Simulation summary

Within r²SCAN+rVV10, Ba1 Cs1 P1 [Pbcn] is found to have a D_calc of 4.39 g/cm3, a ΔE vs. competing phases of 17 meV per atom and an E_coh of 3.09 eV per atom.